## SnCuLaS3 in P21/m, #11
r²SCAN results
m*_h (2° off [10−1]): 0.46 m₀
hole mass along the b-axis: 1.5 m₀
m*_h (24° off [101]): 2.9 m₀

## Bi2AuBa4 in R-3m, #166
r2SCAN+rVV10 results
mean atomic volume: 41.1 Å3/atom

## SrC2O2N2 in R3c, #161
r2SCAN shifted to the HSE06 gap results
real part of the refractive index at 589 nm with the electric field perpendicular to c: 1.93
index of refraction along c at a wavelength of 589 nm: 1.57

## SnAcCsSe3 in P21/m, #11, 119Sn Mössbauer spectrum
r2SCAN+rVV10 results
Sn isomer shift δ (vs. CaSnO3 or SnO2): 2.90 mm/s
tin quadrupole splitting Δ: 1.02 mm/s
V_zz(Sn): -12.3 ×10²¹ V/m²
EFG asymmetry parameter η at the Sn site: 0.09

## ZnK3B5O10 in P21/c, #14
r²SCAN results
effective mass of electrons at an angle of 2° to the crystallographic c axis: 0.54 m₀
m_e* perpendicular to that axis: 0.60 m₀

## MnAg2LiCl6 in P1, #1
r2SCAN+U results
calculated band gap: 0.28 eV

## AgTiO5P in C2/c, #15
r²SCAN results
mean atomic volume: 11.7 Å3/atom

## InK3C12O12F18 in P-3, #147
r²SCAN results
formation energy: -1.68 eV per atom

## Sn4Ga3MgBa2 in P-4m2, #115
r²SCAN results
Ba 5d PDOS at E_F (states/eV/Ba atom): 0.21
Ga 4s PDOS at E_F (states/eV/Ga atom): 0.11
Ga 4p PDOS at E_F (states/eV/Ga atom): 0.18
Sn 5s PDOS at E_F (states/eV/Sn atom): 0.053
Sn 5p PDOS at E_F (states/eV/Sn atom): 0.28

## Tl2FrCl3 in I4/mmm, #139
r2SCAN + SOC results
VB spin splitting: 0.00 meV
valence-band linear Rashba/Dresselhaus spin-splitting coefficient: 0.00 eV Å
spin splitting Δ_CB: 0.00 meV
linear spin-splitting coefficient of the conduction band: 0.00 eV Å

## AlVTa6 in Pm-3, #200
r²SCAN results
DOS at E_F with SOC: 0.88 per eV per atom
spin-orbit-corrected cohesive energy E_coh: 6.75 eV per atom

## GaInCo2Fe2Ti2 in P-4m2, #115
r²SCAN results
In 5s electron count per atom (filled states): 1.2
In 5s-band center vs. E_F (occupied states): -6.84 eV
In 5p electron count per atom (filled states): 2.8
In 5p-band center vs. E_F (occupied states): -3.15 eV
Ga 4s electron count per atom (filled states): 1.2
Ga 4s-band center vs. E_F (occupied states): -7.35 eV

## Au3Pd4Ti2 in C2/m, #12
r²SCAN results
stiffness matrix element C11: 266 GPa
stiffness matrix element C12: 162 GPa
stiffness matrix element C13: 127 GPa
stiffness matrix element C22: 233 GPa
stiffness matrix element C23: 161 GPa
stiffness matrix element C33: 241 GPa

## NdNaSe2 in R-3m, #166
r2SCAN+rVV10 results
V_zz(Na): 0.00 ×10²¹ V/m²
V_zz(Se): -0.093 ×10²¹ V/m²
EFG asymmetry parameter η at the Se site: 0.00

## Ca2RuPt3Ge4 in P-4m2
r²SCAN results
g(E_F): 0.38 per eV per atom

## MnZnO2 in Pna21, #33
r2SCAN+U results
unsigned quadrupole coupling constant (QCC) of Mn: 4.25 MHz
highest Mn NQR frequency: 1.15 MHz

## Sc6Ag2Al in Immm
r²SCAN results
ρ × λ (worst axis): 33.1 ×10⁻¹⁶ Ω m²
current spin polarization: 19 %

## Pd4ScLa2Sb3 in P-4m2, #115
r²SCAN results
average interband ε₂ between 800 and 2500 nm: 27

## AgHg5O6 in P-1
r2SCAN+rVV10 results
energy above the hull (EAH): 40 meV atom⁻¹
cohesive energy of the solid: 2.36 eV per atom
D_calc: 10.87 g/cm^3
ΔH_f (incl. SOC): -0.364 eV per atom

## SmRb5O4 in Pmmn, #59
r2SCAN+rVV10 results
effective electron mass in the a direction: 0.45 m₀
effective electron mass in the b direction: 0.46 m₀
c-axis electron effective mass: 0.49 m₀

## Fe5MnTi6 in Cmmm, #65
r²SCAN results
mean Bader atomic volume of titanium: 9.5 Å³
mean Bader atomic volume of manganese: 15.4 Å³
mean Bader atomic volume of iron: 16.1 Å³

## VNb4Ta in P4/mmm, #123
r²SCAN results
V_zz(Ta): 4.02 ×10²¹ V/m²
EFG asymmetry parameter η at the Ta site: 0.00
unsigned quadrupole coupling constant (QCC) of Ta: 308 MHz
highest Ta NQR frequency: 66.0 MHz
V_zz(V): -0.87 ×10²¹ V/m²
EFG asymmetry parameter η at the V site: 0.00

## MgCdZn2Te4 in I-42m
r2SCAN+rVV10 results
CBM effective mass: 0.15 m₀

## Pu3PdCs2O12 in C2/m, #12
r²SCAN results
calculated band gap: 0.13 eV